| Crystal | Symmetry | experiment | Method | Result |
|---|---|---|---|---|
| ordered MoI1.5Cl1.5 | Cc | - | r²SCAN | max. atomic moment 2.10 μB; magnetisation μ0M 0.00 T; lowest energy among non-FM spin configurations, referenced to FM -2 meV per magnetic atom |
| Rb2CaBr4 (rubidium calcium bromide) | I4/mmm | - | r²SCAN+rVV10 | volume 38.1 Å³ per atom |
| CaInAlTe4 | I-4 | - | r²SCAN+rVV10 | heat of formation -0.81 eV/atom |
| Ti3SiC | Pm-3m | - | r²SCAN | density ρ 4.38 g cm⁻³; energy relative to competing phases 240 meV per atom; atomization energy per atom 5.90 eV/atom; N(EF) 0.87 per eV per atom |
| Cu2GaAlSe4 | Pc | CuAl0.5Ga0.5Se2 (alloy): band gap 2.21 eV (single crystal, 10 K, from A exciton series, wavelength-modulated reflectivity) | r²SCAN with spin-orbit coupling | energy gap from the r2SCAN meta-GGA with spin-orbit interaction 0.87 eV |
| Cr(SeO3)2 | P-3 | - | r²SCAN | calculated Eg^dir 0.57 eV |
| TiCuSi | P4/nmm | - | PBE | volume 14.0 Å³ per atom |
| Bi2MnFeO6 (bismuth manganese iron oxide) | Cm | - | r²SCAN+U+rVV10 | volume 13.0 Å³ per atom |